Calculated properties

formula	symmetry	functional	computed bandgap energy [eV]
Sn3WO6	C2/c	HSEsol	2.67